Compound, Symmetry, System, Functional, Calculated minimum direct band gap [eV], measured
BeZnSe2 (beryllium zinc selenide), "Pmc2_1, No. 26", -, MS1, 2.888, -
ordered In0.5Al0.5N, "R3m, No. 160", -1.6% biaxial strain in the (10-10) plane, HSE, 2.009, "In0.5Al0.5N (alloy, wurtzite, P63mc): optical gap 2.56 eV (film, sputtered on sapphire, degenerate n-type 10^20-10^21 cm-3, Burstein-Moss shifted)"